Simulation summary

1. elementary step SiH$_{2}$* → SiH* + H* on the Si-terminated (210) surface of TiSi (cell with b < c < a): optB88-vdW//rev-vdW-DF2 (remark: the same calculation in rev-vdW-DF2 missed its lab check) transition-state energy relative to the adsorbed reactant 0.64 eV
2. Al$_{2}$O$_{3}$ on the cation-terminated In$_{0.5}$Ga$_{0.5}$As(001) surface, Al atom (bonded to 3 O at 1.79 to 1.86 Å and 1 Al at 2.69 Å; 1.6 Å from the defect's centre; 5.4 Å into the amorphous Al2O3 from the interface) at an O vacancy (charge 0; 5.8 Å into the amorphous Al2O3 from the interface) in a stack: r2SCAN ΔSCF on HSE06 geometries (remark: atoms' shifts narrowly missed their lab check; one small model of the interface; the alloy is an ordered stand-in; the frozen core made Al's shifts 12% off in test molecules) Al 2p BE shift vs. the same atom without the defect -0.90 eV
3. monoclinic Ga$_{2}$O$_{3}$, sulfur on the oxygen site (S$_\text{O}$), threefold-coordinated O site with two octahedral Ga neighbors, neutral charge state, defect concentration 1×10²⁰ cm⁻³, 300 K, RTA: PBEsol (partly with r2SCAN force constants) + T-matrix and Boltzmann transport (remark: the same calculation in r2SCAN missed its lab check) cut-off frequency below which phonon modes account for 50% of the lattice heat conduction 2.1 THz, mean free path below which phonons carry 50% of the heat 81 nm
4. loss of one Cl atom from adsorbed SiClI$_{2}$ to the surface, forming SiI$_{2}$* and Cl*, on Si-terminated WSi$_{2}$(112) in the tetragonal phase: r2SCAN+rVV10//rev-vdW-DF2 (remark: not checked against measurements; a pose with a barely broken bond is lower) reaction energy for separately adsorbed reactants and products -0.59 eV
5. a-SiO$_{2}$ with CH$_{3}$ bonded to surface Si at 4.1 groups/nm², F atom (bonded to Si of the surface) of reacted ClF3 (split into ClF (with no bond to the surface), CH3F (with CH3 from the slab, with no bond to the surface) and F (on Si)), adsorbed at an areal density of 0.69/nm²: r2SCAN on r2SCAN+rVV10 geometries (remark: one small patch, and a learned potential made the glass; other products may be lower) Bader charge on F in the ground state -0.82 e, QTAIM charge of F in the presence of the core hole, including the hole's charge 0.00 e, Bader electrons gained by the adsorbate upon core-hole creation (overestimates the charge transfer) 0.16
6. initially bare GaN(10-10), after replacing 1.0 N per nm² by 3 Cl each, removal of one surface atom as GaCl3(g), 0.99 nm² cell: rev-vdW-DF2//r2SCAN+rVV10 (remark: not checked against measurements; an upper bound) minimum removal energy over the sites sampled, any ligands coming from the surface 5.05 eV
7. low-density a-InGaZnO$_{4}$ model with ρ = 5.53 g·cm⁻³, nearest metal to an H on metal at an O vacancy holding one H (charge +1): LAK ΔSCF on r2SCAN geometries (remark: not checked against measurements; a learned potential made the glass; without the cell's charged background, about 0.2 eV higher per unit of positive charge; some sites aren't minima in HSE06; some sites include a lasting rearrangement of the glass) In 3d XPS binding-energy shift from the element's average in the defect-free film (mean over 6 In-occupied sites) 0.24 eV, lowest In 3d binding energy shift among 6 In sites with respect to the In average in the defect-free film -0.12 eV, XPS binding-energy shift of In 3d from the indium average in the defect-free film (highest value among 6 sites where the probed atom is In) 0.56 eV
8. gas-phase reaction SiI2 → SiI + I: a collision-limit estimate on r2SCAN-D4//PBE0-D3(BJ) (remark: not checked against measurements) upper bound on log10(k∞/s⁻¹) at 200 °C -14.1, upper bound on log10(k∞/s⁻¹) at 300 °C -8.9, upper bound on log10(k∞/s⁻¹) at 400 °C -5.2
9. gas-phase dissociation SnMeF2 → SnMeF + F: PBE0-D3(BJ)//ωB97X-D3(BJ) (remark: not checked against measurements) 0 K bond dissociation energy 3.54 eV
10. gaseous B(NMe3), name: (trimethylamine)boron: ωB97M-V without VV10//ωB97X-D3(BJ) electric dipole moment 6.19 D
11. SiH2(NEt2)2 adsorbed on bare Co(0001), coverage 0.68 per nm², intact: r2SCAN+rVV10 (remark: this method missed its lab check; at best metastable, as a reacted form is lower in r2SCAN+rVV10) adsorption energy E$_{ads}$ (negative = exothermic) -3.05 eV
12. titanium-doped In$_{2}$O$_{3}$ (Ia-3) containing 9.5×10²⁰ cm⁻³ of substitutional Ti_In (3.12% of that sublattice), neutral impurity under periodic boundary conditions, site surrounded by 6 O, site-symmetry group 2, cell held at the undoped r2SCAN lattice, without spin-orbit coupling: HSE06 on r2SCAN geometries (remark: not checked against measurements; another form is close in energy, and other methods may prefer it) ε$_{F}$ − ε$_{c}$ for the undoped host with a jellium background at matched electron concentration 1.230 eV